Computed values

Q: What does r2SCANh give for a Pt atom occupying an Ag lattice site (PtAg) in tetragonal AgInS$_2$ (1-in-8 replacement)?
A: The computed largest gap near E$_F$ is 0.739 eV, the computed gap between the highest occupied and lowest unoccupied levels is 0.739 eV, the total magnetic moment per cell is 1.002 Bohr magnetons and the max. atomic spin moment m$_s$ is 0.569 Bohr magnetons.
Experimentally, undoped AgInS2 (chalcopyrite, I-42d) has a band gap of 1.9 eV.

Task: estimate the HSE06@PBE result for a neutral O vacancy (VO) in spinel Zn$_2$SnO$_4$ (periodic cell with 28 atoms).
Answer: computed largest gap near E$_F$ 1.677 eV and computed gap between the highest occupied and lowest unoccupied levels 1.677 eV